Q: What does BEEF-vdW on rev-vdW-DF2 geometries give for an ordered monolayer of the phosphonic acid C18H39O3P (R-PO(OH)2 → RPO3H* + ½ H2, R = octadecyl) on clean Au(111) (packing density 3.92 molecules/nm², 2 per supercell) (remark: not checked against measurements; without the herringbone reconstruction)?
A: The average reaction energy per adsorbate (uncoated surface and gas as reference, negative = favourable) is -1.10 eV and the Φ_bare is 5.39 eV.

Task: estimate the BEEF-vdW on rev-vdW-DF2 geometries result for an ordered monolayer of the thiol C8H18S (R-SH → RS* + H*, R = octyl, H* on a surface anion) on bare m-HfO₂(-111) surface (packing density 2.29 molecules/nm², 1 per supercell) (remark: not checked against measurements).
Answer: average reaction energy per adsorbate (uncoated surface and gas as reference, negative = favourable) -1.53 eV

Task: estimate the optB88-vdW on rev-vdW-DF2 geometries result for an ordered monolayer of the carboxylic acid C5H10O2 (R-COOH → RCOO* + ½ H2, R = butyl) on bare Mo(110) (4.77 molecules per nm², 1 per cell) (remark: not checked against measurements; a carboxylate has bent over, and binds through its carbon too).
Answer: average reaction energy per adsorbate (uncoated surface and gas as reference, negative = favourable) -2.71 eV

Task: estimate the optB88-vdW on rev-vdW-DF2 geometries result for an ordered monolayer of the carboxylic acid C5H10O2 (R-COOH → RCOO* + ½ H2, R = butyl) on clean Cu(111) (packing density 3.64 molecules/nm², 1 per supercell) (remark: not checked against measurements).
Answer: average reaction energy per adsorbate (uncoated surface and gas as reference, negative = favourable) -1.11 eV

Q: What does rev-vdW-DF2 give for an ordered monolayer of the carboxylic acid C3H6O2 (R-COOH → RCOO* + H*, R = ethyl, H* on a surface anion) on bare (111)-oriented Cu₂O surface (packing density 4.84 molecules/nm², 3 per supercell) (remark: not checked against measurements; a non-stoichiometric surface may be more stable; not every molecule is bonded to the surface; protons moved, so the layer isn't quite the equation's product; includes a rearrangement of the surface)?
A: The average reaction energy per adsorbate (uncoated surface and gas as reference, negative = favourable) is -1.41 eV and the grafting energy per unit area from the vapour onto the ungrafted surface (negative = favourable) is -6.8 eV/nm².

Q: What does r2SCAN+rVV10 on rev-vdW-DF2 geometries give for an ordered monolayer of the alkene C14H25F3 (Si-H* + R-CH=CH2 → Si-CH2CH2R*, R = 12,12,12-trifluorododecyl) on Si(111) with a full monolayer of atomic H in atop positions (packing density 3.13 molecules/nm², 2 per supercell) (remark: not checked against measurements)?
A: The average reaction energy per adsorbate (uncoated surface and gas as reference, negative = favourable) is -2.39 eV.

Q: What does optB88-vdW on rev-vdW-DF2 geometries give for an ordered monolayer of the silanetriol C12H28O3Si (O-H* + R-Si(OH)3 → O-Si(OH)2R* + H2O, R = dodecyl) on α-quartz SiO2(0001) with 9.7 geminal silanols per nm² (4.87 molecules per nm², 1 per cell) (remark: not checked against measurements; the silanes aren't cross-linked; includes a rearrangement of the surface)?
A: The average reaction energy per adsorbate (uncoated surface and gas as reference, negative = favourable) is -1.94 eV.

Q: What does r2SCAN+rVV10 on rev-vdW-DF2 geometries give for an ordered monolayer of the thiol C8H18S (R-SH → RS* + H*, R = octyl, H* on a surface anion) on bare rutile TiO2(110) (packing density 2.61 molecules/nm², 1 per supercell) (remark: not checked against measurements; sensitive to the slab's thickness)?
A: The average reaction energy per adsorbate (uncoated surface and gas as reference, negative = favourable) is -1.57 eV.

Task: estimate the r2SCAN+rVV10 on rev-vdW-DF2 geometries result for an ordered monolayer of the carboxylic acid C5H10O2 (R-COOH → RCOO* + ½ H2, R = butyl) on clean Co(0001) (packing density 5.44 molecules/nm², 2 per supercell) (remark: not checked against measurements).
Answer: average reaction energy per adsorbate (uncoated surface and gas as reference, negative = favourable) -1.33 eV and Φ_bare 5.11 eV

Task: estimate the r2SCAN+rVV10 on rev-vdW-DF2 geometries result for an ordered monolayer of the amine C8H19N (R-NH2 → RNH2*, R = octyl) on bare m-WO₃(001) surface (packing density 1.84 molecules/nm², 1 per supercell) (remark: not checked against measurements).
Answer: average reaction energy per adsorbate (uncoated surface and gas as reference, negative = favourable) -2.23 eV

Q: What does BEEF-vdW on rev-vdW-DF2 geometries give for an ordered monolayer of the thiol C12H26S (R-SH → RS* + ½ H2, R = dodecyl) on clean W(110) (packing density 4.04 molecules/nm², 2 per supercell) (remark: not checked against measurements)?
A: The average reaction energy per adsorbate (uncoated surface and gas as reference, negative = favourable) is -2.80 eV and the Φ_bare is 5.07 eV.

Q: What does rev-vdW-DF2 give for an ordered monolayer of the carboxylic acid C5H10O2 (R-COOH → RCOO* + ½ H2, R = butyl) on bare Ta(110) (5.21 molecules per nm², 2 per cell) (remark: not checked against measurements; a carboxylate has bent over, and binds through its carbon too)?
A: The average reaction energy per adsorbate (uncoated surface and gas as reference, negative = favourable) is -3.04 eV and the grafting energy per unit area from the vapour onto the ungrafted surface (negative = favourable) is -15.9 eV/nm².

Q: What does BEEF-vdW on rev-vdW-DF2 geometries give for an ordered monolayer of the alkyne C8H6 (Ge-H* + R-C≡CH → Ge-CH=CHR*, R = phenyl) on Ge(100)-(2×1), with one H on each dimer atom (3.13 molecules per nm², 2 per cell) (remark: not checked against measurements)?
A: The average reaction energy per adsorbate (uncoated surface and gas as reference, negative = favourable) is -2.01 eV.

Task: estimate the r2SCAN+rVV10 on rev-vdW-DF2 geometries result for an ordered monolayer of the phosphonic acid C12H27O3P (R-PO(OH)2 → RPO3* + H2, R = dodecyl) on bare (100)-oriented TiN surface (packing density 4.48 molecules/nm², 2 per supercell) (remark: not checked against measurements).
Answer: average reaction energy per adsorbate (uncoated surface and gas as reference, negative = favourable) -3.83 eV and Φ_bare 2.78 eV

Q: What does BEEF-vdW on rev-vdW-DF2 geometries give for an ordered monolayer of the amine C18H39N (R-NH2 → RNH2*, R = octadecyl) on bare α-Al2O3(0001) (5.11 molecules per nm², 1 per cell) (remark: not checked against measurements)?
A: The average reaction energy per adsorbate (uncoated surface and gas as reference, negative = favourable) is -2.13 eV.

Q: What does r2SCAN+rVV10 on rev-vdW-DF2 geometries give for an ordered monolayer of the thiol C10H5F17S (R-SH → RS* + ½ H2, R = 1H,1H,2H,2H-perfluorodecyl) on clean Ag(111) (packing density 2.78 molecules/nm², 1 per supercell) (remark: not checked against measurements; without the metal adatoms that real thiolates bind)?
A: The average reaction energy per adsorbate (uncoated surface and gas as reference, negative = favourable) is -1.74 eV.

Task: estimate the r2SCAN+rVV10 on rev-vdW-DF2 geometries result for an ordered monolayer of the amine C18H39N (R-NH2 → RNH2*, R = octadecyl) on bare m-ZrO₂(-111) surface (packing density 4.51 molecules/nm², 2 per supercell) (remark: not checked against measurements).
Answer: average reaction energy per adsorbate (uncoated surface and gas as reference, negative = favourable) -2.54 eV